## FeRhPt2 in P4/mmm
r²SCAN results
permittivity at 633 nm (ε1): -12
permittivity at 633 nm (ε2): 32

## La4CoInBi in Cmcm
r²SCAN results
permittivity at 633 nm (ε1): 2.1
permittivity at 633 nm (ε2): 15

## Ba6Se3SCl2 in C2/m
r²SCAN+rVV10 results
permittivity at 633 nm (ε1): 1.4
permittivity at 633 nm (ε2): 0.26

## Sc3Rh3GeAs2 in P-62m
r²SCAN results
permittivity at 633 nm (ε1): 7.5
permittivity at 633 nm (ε2): 14

## V2CrPtN in P4/mmm
r²SCAN results
permittivity at 633 nm (ε1): 0.27
permittivity at 633 nm (ε2): 25

## Sc6RhAu5 in Cmmm
r²SCAN results
permittivity at 633 nm (ε1): -3.6
permittivity at 633 nm (ε2): 5.7

## Ti3Nb in P63/mmc
r²SCAN results
permittivity at 633 nm (ε1): -0.68
permittivity at 633 nm (ε2): 29

## Sr3Mg2Pd4 in C2/m
r²SCAN results
permittivity at 633 nm (ε1): -4.6
permittivity at 633 nm (ε2): 8.0

## V6IrAl in Amm2
r²SCAN results
permittivity at 633 nm (ε1): -4.4
permittivity at 633 nm (ε2): 31

## Fe5Sn in P-3m1
r²SCAN results
permittivity at 633 nm (ε1): -4.0
permittivity at 633 nm (ε2): 15

## La2IrSi in Amm2
r²SCAN results
permittivity at 633 nm (ε1): 3.7
permittivity at 633 nm (ε2): 17

## ZrPdAu in I4mm
r²SCAN results
permittivity at 633 nm (ε1): 16
permittivity at 633 nm (ε2): 14